DFT results

crystal & symmetry & functional & density [g/cm³] & energy relative to the most stable decomposition products [meV/atom] & cohesive energy of the solid [eV per atom] & N(E_F) [per eV per atom] \\
\hline
intermetallic Hf2TiTaGa2 & P-4m2, #115 & r²SCAN & 10.98 & 64 & 5.60 & 0.69 \\